Simulation summary

Ta4CuAu2 (space group Cmmm) | DFT (PBEsol) | computed energy gap 0.0 eV